DFT results

GGA-PBEsol gives Ba3Zn2Pb2Ge2 in Cm a volume of 30.0 Å³ per atom.
MACE-MPA-0 (machine-learned potential) predicts that Ta5VPd2 in P-4m2 has an energy of formation of -0.15 eV per atom.
optPBE-vdW predicts that Pd5In in Cmmm has a density of states within about 0.2 eV of the Fermi level of 0.905 states/eV per atom.
r²SCAN+rVV10 gives Hf4TaSe8Te2 in P3m1 a volume of 25.7 Å³ per atom.